Calculated properties

According to HISS+SOC, the (100) surface of Mg2SrO3 (Immm) (film 5.0 angstroms in thickness) (remark: doubtful: it includes the strain energy of another functional's geometry) has an E_surf of 1.68 J/m^2.

According to SevenNet-0 (machine-learned potential), the (010) surface of Mg2SSe (Pmmn) (film 10.6 angstroms in thickness) has an E_surf of 0.26 J/m^2.

At the DFT-LDA level, the (100) surface of Zr2Zn3 (P4/mbm) (12.9 Å film) (remark: doubtful: it includes the strain energy of another functional's geometry) shows an E_surf of 2.04 J/m^2.

At the r2SCAN+D3(BJ) level, the (100) surface of Y3Sc2InN6 (C2/m) (15.0 Å film) shows an E_surf of 2.86 J/m^2.

According to GGA-PBEsol, the (100) surface of Ti2Sr2AsSbOF2 (I4mm) (film 8.1 angstroms in thickness) has an E_surf of 1.02 J/m^2.

At the r2SCAN meta-GGA level, the (100) surface of HfNb2Si2 (P4/mbm) (6.8 Å film) shows an E_surf of 2.76 J/m^2.

At the r2SCAN meta-GGA level, the (0001) surface of Ga3Cu3Pd (P6_3/m) (film 8.3 angstroms in thickness) shows an E_surf of 1.05 J/m^2.

According to PET-OMat-S (machine-learned potential), the (001) surface of MgS (P4_2/mnm) (film 10.2 angstroms in thickness) has an E_surf of 0.60 J/m^2.

At the r2SCAN+D4 level, the (001) surface of Li2O (P4_2/mnm) (film 9.2 angstroms in thickness) (remark: doubtful: it includes the strain energy of another functional's geometry) shows an E_surf of 1.38 J/m^2.

According to r2SCAN meta-GGA, the (101) surface of HfSb2 (I4/mcm) (film 6.8 angstroms in thickness) has an E_surf of 0.79 J/m^2.

At the optB86b-vdW level, the (11-20) surface of RbHS (R3m) (film 12.9 angstroms in thickness) (remark: doubtful: it includes the strain energy of another functional's geometry) shows an E_surf of 0.28 J/m^2.

At the SevenNet-l3i5 (machine-learned potential) level, the (001) surface of AgAu (Pmma) (film 5.0 angstroms in thickness) shows an E_surf of 0.69 J/m^2.

At the GGA-PBEsol level, the (11-20) surface of CdYCsBr6 (P312) (film 14.3 angstroms in thickness) shows an E_surf of 0.15 J/m^2.

At the vdW-DF3-opt1 level, the (100) surface of BiSnAu2 (Pmmn) (film 8.8 angstroms in thickness) (remark: doubtful: it includes the strain energy of another functional's geometry) shows an E_surf of 0.77 J/m^2.

According to HISS, the (010) surface of TiTa5 (P21/m) (9.2 Å film) (remark: doubtful: it includes the strain energy of another functional's geometry) has an E_surf of 2.66 J/m^2.

At the MACE-MPA-0+D3(BJ) (machine-learned potential) level, the (10-11) surface of AgAsO3 (R-3) (film 12.4 angstroms in thickness) shows an E_surf of 0.65 J/m^2.

According to HSE06 hybrid DFT, the (100) surface of SnCuCa (P4/nmm) (film 8.9 angstroms in thickness) (remark: doubtful: it includes the strain energy of another functional's geometry) has an E_surf of 0.85 J/m^2.

At the r2SCAN+SOC level, the (010) surface of SrPtZn (Pnma) (6.7 Å film) shows an E_surf of 0.93 J/m^2.

At the GGA-PBEsol level, the (001) surface of AlCu3Ag2 (P2/m) (film 13.1 angstroms in thickness) shows an E_surf of 1.28 J/m^2.

According to HSE06 hybrid DFT, the (11-20) surface of Hg3MgTe4 (R3m) (film 6.9 angstroms in thickness) (remark: doubtful: it includes the strain energy of another functional's geometry) has an E_surf of 0.20 J/m^2.

At the mBEEF level, the (11-20) surface of NbTa2HfN4 (P3m1) (film 4.5 angstroms in thickness) (remark: doubtful: it includes the strain energy of another functional's geometry) shows an E_surf of 2.30 J/m^2.

At the HSE06 hybrid DFT level, the (100) surface of TaIrO4 (C2/m) (5.9 Å film) shows an E_surf of 1.01 J/m^2.

According to GGA-PBEsol, the (010) surface of ScO2 (C2/m) (film 8.4 angstroms in thickness) has an E_surf of 1.47 J/m^2.

At the GGA-PBEsol level, the (110) surface of CoPtNi3Al3 (P4mm) (10.0 Å film) shows an E_surf of 2.02 J/m^2.